DFT results

- SrMg$_{3}$La$_{2}$ (No. 123): DFT (PBEsol) lowest optical phonon at the zone centre (negative if imaginary) 71.10 cm⁻¹